Simulation summary

Al(CH3)3Br* → Al(CH3)3* + Br* on Al/Sc-terminated Al3Sc(111) / harmonic transition-state theory on RPBE//rev-vdW-DF2 / log10 of the backward rate constant in s⁻¹ (300 °C, per site at unit coverages): 9.9
mono-Br-terminated Ge(111), one Br per top-layer Ge, etch step (*Ge)2GeBr2 + HBr(g) → (*Ge)GeBr3 + *GeH (HBr breaking the Ge-Ge back bond; once the site has reacted with 1 Br2), cell area 1.25 nm² / r2SCAN+rVV10 (remark: an adsorbed atom starts beneath the surface; includes the strain of a crowded layer; other bonds change too; the saddle covers only a later part of the step) / zero-point correction to the activation barrier (from the start of the path): -0.04 eV / zero-point correction to the transition-state energy (relative to the separated reactants): -0.02 eV